formula & symmetry & system & method & remark & result \\
\hline
lautite (CuAsS) & Pnma, No. 62 & - & GGA-PBE & - & D(E) averaged from about 0.4 eV below to about 0.4 eV above E$_{F}$ 0.106 states/eV per atom \\
Y$_{2}$Sc$_{3}$N$_{5}$ & Immm, No. 71 & N-site C (C$_{N}$) (site 1 of 3), x_C = 20% & GGA-PBEsol & - & a-axis lattice constant 3.289 Å; unit cell dimension b 4.684 Å; c lattice constant 16.57 Å; mean dopant–neighbour distance over the 6 closest atoms 2.359 Å; atomic volume change ΔΩ/Ω$_{0}$ 2.211 % \\
Al2GaBAs4 & P-42m & - & PET-MAD-S 1.6 (machine-learned potential) & - & cell volume per atom 20 Å3/atom \\
BaPbGe$_{2}$ & C2/m, No. 12 & - & PET-OMAD-S (machine-learned potential) & doubtful: the cell and its end members may not have kept one structure & ΔH$_{mix}$ relative to BaPb$_{3}$ (R$\bar{3}$m) and BaGe$_{3}$ (R$\bar{3}$m) 62.22 meV per atom \\